{"compound": "amorphous multicomponent oxide with In, Ga and Zn cations in a mole ratio of 1:1:4", "system": "Zn atom (bonded to 3 O at 1.83 to 1.96 Å), defect-free, quenched sample 5", "method": "DFT (r2SCAN)", "remark": "such values missed their lab check; a learned potential made the glass", "⁶⁷Zn NMR quadrupolar coupling parameter C_Q [MHz]": 56.5, "quadrupolar asymmetry parameter ηQ": 0.49}
{"compound": "amorphous InZnO_x (In/Zn = 1/5)", "system": "Zn atom (bonded to 5 O; 3.80 Å from the defect) at interstitial H (charge -1; as H on metal; nearest metals Zn at 1.6 Å, Zn at 1.7 Å, Zn at 2.9 Å, Zn at 3.2 Å and Zn at 3.2 Å)", "method": "DFT (r2SCAN)", "remark": "such values missed their lab check; a learned potential made the glass; usually not the lowest form at this charge; includes a lasting rearrangement of the glass", "⁶⁷Zn NMR quadrupolar coupling parameter C_Q [MHz]": 27.2, "quadrupolar asymmetry parameter ηQ": 0.20}
{"compound": "amorphous Ga-Zn oxide (Ga:Zn = 1:5)", "system": "Zn atom (bonded to 3 O; to 4 O without the defect; 3.14 Å from the defect) at an O vacancy holding one H (charge -1; as H on metal; the missing O was bonded to 1 Ga and 2 Zn; nearest metals Ga at 1.5 Å, Zn at 1.5 Å, Zn at 1.9 Å, Zn at 3.1 Å and Zn at 3.2 Å)", "method": "HSE06 on r2SCAN geometries", "remark": "such values missed their lab check; a learned potential made the glass; it may ionize in a larger cell; metals trap two of the electrons, and in HSE06 such forms are almost never as stable as charge +1", "⁶⁷Zn NMR quadrupolar coupling parameter C_Q [MHz]": 47.9}
{"compound": "amorphous multicomponent oxide with In, Ga and Zn cations in a mole ratio of 2:1:3", "system": "Zn atom (bonded to 4 O at 1.94 to 2.02 Å), defect-free, quenched sample 4", "method": "HSE06 on r2SCAN geometries", "remark": "such values missed their lab check; a learned potential made the glass", "⁶⁷Zn NMR quadrupolar coupling parameter C_Q [MHz]": -7.8}
{"compound": "amorphous multicomponent oxide with In, Ga and Zn cations in a mole ratio of 1:1:2", "system": "Zn atom (bonded to 4 O; 3.64 Å from the defect) at an O vacancy (charge 0; the missing O was bonded to 1 Ga and 2 Zn; nearest metals Zn at 1.6 Å, Ga at 1.6 Å, Zn at 2.1 Å, Zn at 3.3 Å and Ga at 3.3 Å)", "method": "DFT (r2SCAN)", "remark": "such values missed their lab check; a learned potential made the glass; includes a lasting rearrangement of the glass", "⁶⁷Zn NMR quadrupolar coupling parameter C_Q [MHz]": 46.0, "quadrupolar asymmetry parameter ηQ": 0.67}
{"compound": "a-InGaZnO4 at a low density of 4.75 g/cm³", "system": "Zn atom (neighbours O at 1.86, 1.93 and 1.96 Å; nearest metal In at 2.98 Å; 3.28 Å from the defect) at interstitial H (charge +1; as a hydroxyl; nearest metals Ga at 2.4 Å, Zn at 2.6 Å, In at 2.7 Å, Ga at 3.2 Å and Zn at 3.3 Å)", "method": "HSE06 on r2SCAN geometries", "remark": "such values missed their lab check; a learned potential made the glass; includes a lasting rearrangement of the glass", "⁶⁷Zn NMR quadrupolar coupling parameter C_Q [MHz]": 48.0, "quadrupolar asymmetry parameter ηQ": 0.56}
{"compound": "amorphous multicomponent oxide with In, Ga and Zn cations in a mole ratio of 2:1:2", "system": "Zn atom (bonded to 4 O; 2.87 Å from the defect) at interstitial H (charge +1; as a hydroxyl; nearest metals Zn at 2.4 Å, In at 2.7 Å, In at 2.7 Å, In at 2.8 Å and Zn at 2.9 Å)", "method": "DFT (r2SCAN)", "remark": "such values missed their lab check; a learned potential made the glass", "⁶⁷Zn NMR quadrupolar coupling parameter C_Q [MHz]": -26.2, "quadrupolar asymmetry parameter ηQ": 0.18}
{"compound": "amorphous In-Ga-Zn oxide (In:Ga:Zn = 5:1:6)", "system": "Zn atom (bonded to 5 O; 3.08 Å from the defect) at interstitial H (charge +1; as a hydroxyl; nearest metals Zn at 2.4 Å, In at 2.5 Å, In at 2.6 Å, In at 2.7 Å and In at 3.0 Å)", "method": "DFT (r2SCAN)", "remark": "such values missed their lab check; a learned potential made the glass; the structure isn't a minimum in HSE06", "⁶⁷Zn NMR quadrupolar coupling parameter C_Q [MHz]": -15.3, "quadrupolar asymmetry parameter ηQ": 0.83}